Zr₂InC MAX phase in P6₃/mmc, no. 194 (-3% [0001] uniaxial strain) was studied in WC, where its calculated VBM–CBM gap equals 0.00 eV.
Within r²SCAN+rVV10, GeSb₂S₄ in R3̄m, no. 166 ((0001)-plane biaxial strain: -0.5%) is found to have a cell volume per atom of 22.5 Å³ per atom.
Within GFN1-xTB (tight binding), GeSi₂N₄ in Pm, no. 6 (+1.5% [100] uniaxial strain) (remark: doubtful) is found to have an electron effective mass of 1.23 m_0.
ordered GaTe₀.₅Se₀.₅ in P3̄m1, no. 164 (-2.4% [0001] uniaxial strain) was studied in MACE-MPA-0+D3(BJ) (machine-learned potential), where its lowest zone-centre optic mode frequency (negative when imaginary) equals 23.54 cm-1.